Computed values

According to DFT-r2SCAN, Pt₅Ge₂ (C2/c) has a density of 16.40 g/cm³, an energy above competing phases of 3 meV/atom, a cohesive energy of 5.53 eV/atom and a states at Fermi level of 0.47 per eV per atom.

According to DFT-r2SCAN, the neutral C vacancy in HfAl₄C₄ (P3̄m1) (under carbon-rich conditions) has a defect formation energy of 0.98 eV.